First-principles data

We ran PBEsol on HSE06 geometries on the Feᵢ-Al_Si complex in Si-I (charge +1, spin 2, about Cs symmetry, nucleus: Si with 4 Si at 2.36 to 2.41 Å and 1 Fe at 2.73 Å, 2.73 Å from the atom with the most spin) and found that its site spin magnetisation (Voronoi-cell integration) is 0.034 electrons.